Simulation summary

When S₃SiTl₂ (C2/m) (same cell size and shape as Cs₂SiS₃) is calculated with DFT-PBEsol, the theoretical minimum direct energy gap is 2.464 eV. As measured, unstrained S3SiTl2 (P-1) has a band gap of 2.6 eV.
When AuCu₂In₈Pd (I4/mmm) is calculated with AM05 (remark: doubtful: it includes the strain energy of another functional's geometry), the ΔE_f is -0.12 eV/atom.